Calculated properties

ZrAl2Si [I4/mmm] was studied in SevenNet-l3i5 (machine-learned potential), where its formation energy equals -0.49 eV per atom.